hybrid DFT (HSE06) run on TaNbW2C3 in R3m finished: DOS within ~0.2 eV of E_F = 0.347 states/eV per atom
DFT (r2SCAN) run on Hf2RuAu in Fm-3m finished: D_calc = 14.95 g/cc, mean NN distance = 2.869 Å, lattice parameter along the a axis = 6.627 Å, mean distance between the gold site and the 8 closest atoms = 2.869 Å
PET-OMat-S (machine-learned potential) run on Al4InY in P-3m1, no. 164 finished: bulk modulus B = 62 GPa
hybrid DFT (HSE06) run on Br6In2KLa in R3, no. 146 (remark: without LO-TO splitting) finished: highest optical phonon frequency at Γ = 152 cm^-1
vdW-DF-cx run on Hf2TiTe6 in P-3m1 finished: DOS within ~0.2 eV of E_F = 0.402 states/eV per atom
PET-OMat-S (machine-learned potential) run on Al2Ni3PdTi2 in P-4m2, no. 115, +3% shear deformation between [001] and [100] finished: lowest ω_opt(Γ) (< 0 if imaginary) = 66.69 cm^-1
DFT-PBEsol run on Na2Pb2S3 in C2/m, no. 12 finished: bulk modulus B = 25 GPa
evGW0@PBEsol run on CaCl3In in Cmcm, no. 63, fixed CaInBr3 cell finished: theoretical direct band gap = 5.584 eV